- intermetallic BaNiSn<sub>3</sub> (I4mm, #107): SevenNet-l3i5 (machine-learned potential) formation energy -0.49 eV per atom
- Ba<sub>2</sub>AsTaO<sub>6</sub> (Fm-3m, #225): hybrid DFT (HSE06) (remark: doubtful: it includes the strain energy of another functional's geometry) formation energy -2.54 eV per atom
- Hf<sub>2</sub>Ir<sub>2</sub>Co<sub>2</sub>ZnIn (P-4m2, #115): TPSS formation energy -0.51 eV per atom
- intermetallic Cr<sub>3</sub>Ir (Pm-3n, #223): MACE-MPA-0 (machine-learned potential) formation energy -0.06 eV per atom
- Ca<sub>3</sub>PbH<sub>2</sub> (calcium lead hydride) (Cmcm, #63): SevenNet-l3i5 (machine-learned potential) formation energy -0.60 eV per atom
- intermetallic WNb<sub>2</sub>Co (R-3m, #166): DFT (r2SCAN) formation energy 0.36 eV per atom
- PtNiCu3Al5 (P4mm): DFT (r2SCAN) formation energy -0.47 eV per atom
- La<sub>3</sub>RuSi (lanthanum ruthenium silicide) (Pm-3m, #221): vdW-DF-cx formation energy -0.12 eV per atom